1. gallium nitride (GaN), Mn-Ge pair (Mn_Ga–Ge_Ga), energetically preferred configuration in each charge state: HSE06 (remark: the pair may not be bound; it may have changed its form; not checked against measurements) (+2/+1) charge transition level above the VBM at -2% biaxial strain in the (001) plane 0.348 eV